Computed values

hybrid DFT (HSE06) predicts that a thin film exposing the (100) face of Zr2PdH2 (zirconium palladium hydride) (~8 Å thick) has a density of states within about 0.2 eV of the Fermi level of 0.599 states/eV per atom.